Computed values

Within SOGGA, Ba6Zn6Ge3SnSi2 (space group P-62m, hexagonal) (remark: doubtful: it includes the strain energy of another functional's geometry) is found to have a ΔH_mix relative to Ba2Zn2GeSn (P-6m2) and Ba2Zn2GeSi (P-6m2) of -2.215 meV/atom.